Compound & System & Functional & Result \\
\hline
the transition state of the gas-phase protolysis Ir(acac)(CO)2 + HBr → IrBr(CO)2 + Hacac & singlet path; Hacac: acetylacetone (enol), acac: acetylacetonate & ωB97X-D3(BJ) & d(H–O) of the forming bond 1.11 Å; Mayer bond order of the incipient H···O bond 0.55 \\
transition state of the gas-phase protolysis MoO2(acac)2 + (CH3)3CNH2 → MoO2((CH3)3CNH)(acac) + Hacac & singlet path; Hacac: acetylacetone (enol), acac: acetylacetonate & ωB97X-D3(BJ) & d(H–O) of the forming bond 1.05 Å; Mayer bond order of the incipient H···O bond 0.78 \\
post-reaction adduct of the vapor-phase silylation Ti(CH$_3$CH(CH$_3$)O)4 + SiH$_4$ → Ti(CH$_3$CH(CH$_3$)O)3(SiH$_3$) + CH$_3$CH(CH$_3$)OH & singlet spin state & ωB97X-D3(BJ) & d(H–O) for the bond formed by the reaction 0.97 Å; H–O Mayer BO (bond made in the reaction) 0.91 \\